Simulation summary

optB88-vdW//rev-vdW-DF2 gives the reaction cyclo[CH(SiH2)CHCHCHCH]* → cyclo[CH(SiH)CHCHCHCH]* + H* on Mo/Si-terminated tetragonal MoSi2(110) (remark: the same calculation in rev-vdW-DF2 missed its lab check) an activation barrier relative to the adsorbed reactant of 0.28 eV.

r2SCAN+rVV10//rev-vdW-DF2 predicts that the elementary step HCOOH* → HCOO* + H* on CH2CHCH2-covered Ir(211) with 1.8 preadsorbed CH2CHCH2 per nm² (cell cross-section 1.09 nm^2) (remark: the same calculation in rev-vdW-DF2 missed its lab check on clean surfaces' barriers; the barrier may be too low, as DFT didn't follow the whole path) has an activation barrier relative to the adsorbed reactant of 0.32 eV, a reverse activation barrier from the separately adsorbed products of 1.59 eV and a change in apparent activation energy relative to the clean surface, both measured from the gas phase of 0.07 eV.

rev-vdW-DF2 gives the reaction CO* → C* + O* on Mo(110) precovered with 10.7 F per nm² (1.12 nm² cell) (remark: this method missed its lab check on clean surfaces' barriers; the layer rearranges into a higher form than its reference, and a lower one may exist; the layer has a lower arrangement that the search missed) an activation barrier relative to the adsorbed reactant of 1.08 eV.

RPBE//rev-vdW-DF2 gives (CH3)2NNH2* dissociation to N(CH3)2* + NH2* on Ru(0001) with 1.9 chd/nm² preadsorbed (1.59 nm² cell, chd: 1,3-cyclohexadiene) (remark: the reactant is unbound in this method, so this means little) an activation barrier relative to the adsorbed reactant of 0.33 eV.

RPBE//rev-vdW-DF2 gives the reaction Ni(Me-amd)2* → Ni(Me-amd)* + Me-amd* on Al-terminated NiAl(100) (Me-amd: N,N'-dimethylacetamidinate) an activation barrier relative to the adsorbed reactant of 0.33 eV and an apparent activation barrier, referenced to the gas-phase reactant of -3.31 eV.

r2SCAN+rVV10//rev-vdW-DF2 gives RuH2(PF3)4* → RuH(PF3)4* + H* on the Al-terminated RuAl(100) surface with 4.3 C2H5/nm² preadsorbed (cell cross-section 1.61 nm^2) (remark: the same calculation in rev-vdW-DF2 missed its lab check on clean surfaces' barriers; an adsorbed state may be short-lived; only a state on top of the layer, and a chemisorbed one may have been missed; the program warned about an electronic state) an activation barrier relative to the adsorbed reactant of 1.25 eV.

rev-vdW-DF2 gives N2H4* → NH2NH* + H* on Rh(111) at a MeCp precoverage of 1.9 nm⁻² (cell cross-section 1.57 nm^2) (remark: this method missed its lab check on clean surfaces' barriers) an activation barrier relative to the adsorbed reactant of 0.71 eV and a reverse activation barrier from the separately adsorbed products of 1.12 eV.

RPBE//rev-vdW-DF2 gives the reaction Rh(Me-amd)(CO)* → Rh(Me-amd)* + CO* on Si-terminated MnP-type RhSi(011) (axes b < a < c) precovered with 15.2 Si per nm² (1.58 nm² cell, Me-amd: N,N'-dimethylacetamidinate) (remark: the surface itself rearranges; an adsorbed state may be short-lived; the barrier may be far too high, as the path may not begin at the reactant's lowest pose) an activation barrier relative to the adsorbed reactant of 0.87 eV.

r2SCAN+rVV10//rev-vdW-DF2 gives the reaction Cu(hfac)(cod)* → Cu(CF3C(O)CC(CF3)O)(cod)* + H* on Al-terminated θ-CuAl2(001) precovered with 15.9 Al per nm² (1.83 nm² cell, cod: 1,5-cyclooctadiene, hfac: hexafluoroacetylacetonate) (remark: the same calculation in rev-vdW-DF2 missed its lab check on clean surfaces' barriers; the surface itself rearranges) an activation barrier relative to the adsorbed reactant of 2.54 eV and an apparent activation barrier, referenced to the gas-phase reactant of -0.54 eV.

r2SCAN+rVV10//rev-vdW-DF2 predicts that the reaction SiH3N(CH3)2* → SiH2N(CH3)2* + H* on Ni-terminated δ-Ni2Si(100) (axes b < a < c) precovered with 5.7 CO per nm² (1.05 nm² cell) (remark: the same calculation in rev-vdW-DF2 missed its lab check on clean surfaces' barriers; the layer rearranges into a higher form than its reference, and a lower one may exist; an adsorbed state may be short-lived; it may split as it lands) has an activation barrier relative to the adsorbed reactant of 0.01 eV.

rev-vdW-DF2 predicts that the reaction CH3Br* → CH3* + Br* on W(110) (remark: this method missed its lab check) has an activation barrier relative to the adsorbed reactant of 0.29 eV and an apparent activation barrier, referenced to the gas-phase reactant of -0.57 eV.

r2SCAN+rVV10//rev-vdW-DF2 predicts that scission of chemisorbed Mo(C6H6) into adsorbed Mo and adsorbed C6H6 on Si-terminated Mo5Si3(110) (remark: the same calculation in rev-vdW-DF2 missed its lab check; only an estimate, as no saddle converged) has an activation barrier relative to the adsorbed reactant of 2.65 eV.

r2SCAN+rVV10//rev-vdW-DF2 gives the reaction Co(EtCp)2* → Co(EtCp)* + (EtCp)* on Si-terminated CoSi2(111) precovered with 2.7 N(CH3)2 per nm² (cell cross-section 1.49 nm^2) (remark: the same calculation in rev-vdW-DF2 missed its lab check on clean surfaces' barriers) an activation barrier relative to the adsorbed reactant of 2.44 eV and an apparent activation barrier, referenced to the gas-phase reactant of 0.98 eV.

rev-vdW-DF2 gives SiH3Cl* → SiH3* + Cl* on Si-terminated C54-TiSi2(111) with 15.4 F/nm² preadsorbed (cell cross-section 1.36 nm^2) (remark: this method missed its lab check on clean surfaces' barriers; the surface itself rearranges; the layer rearranges into a lower form than its reference; the layer has a lower arrangement that the search missed; the barrier may be too high, as the path starts above the reactants' lowest state; counts from the reactant's rearranged layer; the top may be too high, as its layer is in a higher form than the reactant's; may include a further rebuilding of the surface) an activation barrier relative to the adsorbed reactant of 1.89 eV.

r2SCAN+rVV10//rev-vdW-DF2 predicts that the reaction Zr(CH3CH(CH2)CH3)Cp2Cl* → Zr(CH3C(CH2)CH3)Cp2Cl* + H* on Al-terminated D023-ZrAl3(110) (remark: the same calculation in rev-vdW-DF2 missed its lab check) has an activation barrier relative to the adsorbed reactant of 1.16 eV.